Simulation summary

## the aqueous cleavage of the Si-Br bond of Si(SiH3)3-Br (a cluster model of silicon after a halogen's etch) by water (helped by F⁻), 3 further explicit waters, etchant at 1 mol/L, associative path
r2SCAN-D4/SMD//B3LYP-D4 results
remark: this method missed its lab check; rough, as its top isn't a saddle
overall free-energy barrier ΔG‡ (25 °C, largest climb from the reactants or any earlier minimum): 31.2 kJ mol⁻¹
common logarithm of the transition-state theory (TST) rate per bond per second in 1 molar etchant at 25 °C: 7.3

## InGaZnO4 (P2/m), Li on Zn's site next to Sn on Ga's site, Ga and Zn ordered in rows, charge 0, atom: O with 1 Ga at 1.89 Å, 1 Zn at 2.01 Å, 1 Li at 2.08 Å and 1 Sn at 2.08 Å, 2.1 Å from the defect
HSE06 ΔSCF on r2SCAN geometries results
remark: such values missed their lab check
O 1s core-level shift relative to the same site in the perfect crystal: 0.25 eV
O 1s XPS chemical shift vs. the mean of all oxygen sites in the defect-free crystal: 0.32 eV

## gas-phase dissociative electron attachment e⁻ + InMe2I → InMeI + CH3⁻
r2SCAN-D4//ωB97X-D3(BJ) results
remark: not checked against measurements
0 K thermochemical limit for the reaction: 2.46 eV

## zinc-blende Ge$_{0.5}$Si$_{0.5}$, palladium replacing silicon (PdSi), ordered structure, neutral charge state, defect concentration 1×10²⁰ cm⁻³
r2SCAN + T-matrix and Boltzmann transport results
remark: this method missed its lab check; may not be converged in the phonon mesh; rough, as its electronic state depends on the k-points; the real, disordered material conducts heat much less well; rough, as an atom is too loosely held to be harmonic
lattice contribution to thermal conductivity at 300 K including boundary scattering with L$_{b}$ = 20 nm: 6.72 W m-1 K-1
lattice contribution to thermal conductivity at 300 K including boundary scattering with L$_{b}$ = 100 nm: 11.8 W m-1 K-1
lattice contribution to thermal conductivity at 300 K including boundary scattering with L$_{b}$ = 1000 nm: 15.8 W m-1 K-1

## diffusion of the Cu self-interstitial along the metastable form of the coincidence interface of Al-terminated θ-CuAl2(001) with Ta-terminated WC-type TaN(0001), surface cell ratio 3:15, misorientation 15°, ε1 = 0.1% and ε2 = -3.7% in TaN
RPBE results
remark: the same calculation in r2SCAN missed its lab check; an idealized interface; the clean interface may be only metastable
energy of the defect at the boundary minus that of the same defect in bulk CuAl$_{2}$: -1.00 eV

## fluorine impurity at the CSL Σ3 (112)[1$\bar{1}$0] symmetric tilt boundary in face-centred cubic aluminum, energetically preferred interstitial position, 0.78 nm² of boundary area per solute atom
DFT (r2SCAN) results
remark: this method missed its lab check
solute binding energy relative to a substitutional site in bulk Al, negative if bound: -0.50 eV

## gaseous Ru(CO)4(SMe2), name: tetracarbonyl(dimethyl sulfide)ruthenium
ωB97X-D3(BJ) results
zero-point vibrational energy (ZPVE): 3.047 eV

## free-standing (010) slab of monoclinic (P21/c) ZrO$_{2}$ with 6 cation layers, 2 O adsorbed as peroxide per 27 Å² cell on each surface
r2SCAN+rVV10 results
remark: not checked against measurements; the k-mesh can miss a band edge
two-surface average ionization energy (IE): 7.68 eV
average electron affinity (EA) of the top and bottom surfaces: 4.19 eV
calculated energy gap (counting any surface states): 3.5 eV

## reaction SiOF(OH)(g) → SiO(OH)(g) + F(g)
ωB97M-V//ωB97X-D3(BJ) results
remark: not checked against measurements
BDE at 0 K: 6.31 eV

## CF$_{4}$ adsorption on OH- and H-covered Si(100)-2×1, one OH and one H per dimer, all OH on the same side of the row, adsorbed without dissociation, 0.85/nm²
rev-vdW-DF2//r2SCAN+rVV10 results
remark: not checked against measurements
adsorption energy E$_{ads}$ (negative = exothermic): -0.16 eV

## aminated monoclinic HfO2(001), with 3.8 bridging NH2 and 3.8 bridging OH per nm², after adsorbing 1.9 HCl per nm², 1.05 nm² cell
r2SCAN+rVV10 results
remark: a rebuilt layer, which a real surface needn't reach; from a provisional projection; the starting surface has a lower form
Cl-Hf ICOHP (avg.), added Cl attached to 2 Hf: -2.65 eV
ICOBI bond index of the Cl–Hf bonds, averaged over added Cl with Hf coordination number 2: 0.38

## reaction 10/3 IrAl(s) + Ir(Me-amd)(CO)2(g) → 2/3 Al2O3(s) + 2 AlN(s) + 13/3 Ir(s) + 15/4 C(s) + 9/4 CH4(g), Me-amd: N,N'-dimethylacetamidinate
rev-vdW-DF2 results
remark: this method missed its lab check, putting depositions too far uphill
ΔE$_{el}$ for the reaction: -9.59 eV
free energy of reaction, ΔG$_{r}$, at 200 °C and a partial pressure of 1 bar for each gas: -9.57 eV
free energy of reaction, ΔG$_{r}$, at 300 °C and a partial pressure of 1 bar for each gas: -9.53 eV
free energy of reaction, ΔG$_{r}$, at 400 °C and a partial pressure of 1 bar for each gas: -9.49 eV

## pristine Cu(111), ordered monolayer of the amine C8H19N (R-NH2 → RNH2*, R = octyl), coverage 5.21 molecules nm⁻², 2 per surface cell
rev-vdW-DF2 results
remark: not checked against measurements; not every molecule is bonded to the surface
monolayer formation energy per molecule from the uncoated substrate and the vapor (negative values favorable): -1.16 eV
SAM formation energy per area vs the unfunctionalized surface and gas-phase precursor (favorable when negative): -6.1 eV/nm²

## coincidence interface of Ru(0001) with N-terminated WC-type TaN(0001), surface cell ratio 16:13, misorientation 13.9°, ε1 = 2.2% and ε2 = 2.2% in TaN
RPBE results
remark: the same calculation in r2SCAN missed its lab check; an idealized interface; the parted face is only metastable
adhesion energy: 2.12 J m-2

## the gas-phase dissociative ionization e⁻ + Ga(dmae) → Ga⁺ + dmae + 2 e⁻, dmae: 2-dimethylaminoethoxo
B2GP-PLYP-D3(BJ)//ωB97X-D3(BJ) results
remark: not checked against measurements
0 K thermochemical limit for the reaction: 10.57 eV

## amorphous phase of LaAlO$_{3}$, reaction La-O + NH3 → La-NH2 + H-O of one molecule with one La-O bond, at one 2.79 Å bond picked for a low transition state, with the attacked La bonded to 6 O, and the leaving O to 4 La at angles of 87°, 127° and 130° to the bond, before the molecule comes
r2SCAN+rVV10 results
remark: a learned potential made the glass
q$_{Bader}$(attacked La): 2.12 e
AIM charge on the departing oxygen atom: -1.36 e